Computed values

| Crystal | Space group | System | Functional | Remark | Result |
|---|---|---|---|---|---|
| hydroxylated MgO(111) surface with 13.1 bridging OH groups per nm² | - | Cl atom (bonded to Si; one of 2 alike) of intact adsorbed SiCl4, adsorbed at an areal density of 1.09/nm² | PBEsol ΔSCF on r2SCAN+rVV10 geometries | not checked against measurements; a bond of the surface opens | Cl 2p3/2 binding energy shift relative to Cl bonded to Si in gas-phase SiCl4 -4.39 eV |
| Ti(NMe2)4 adsorbed on Si0.5Ge0.5(100)-(2×1), with one H on each dimer atom | - | molecularly adsorbed at 0.82 per nm² | r2SCAN+rVV10 | not checked against measurements; one random arrangement of the alloy | adsorption energy, negative when adsorption is favourable -0.65 eV |
| wurtzite indium nitride | P6_3mc | Zr-on-In substitution (Zr_In) | HSE06 + a hydrogenic model with r2SCAN's band mass | an unsure finite-size correction; less sure for a partly filled d or f shell; this method missed its lab check | (+1/0) charge transition level above the VBM 0.68 eV; (+1/0) charge transition level below the CBM 0.00 eV |
| gas-phase DEA reaction TiF4 + e⁻ → TiF3⁻ + F | - | - | ωB97M-V//ωB97X-D3(BJ) | not checked against measurements | 0 K thermochemical limit for the reaction 4.51 eV |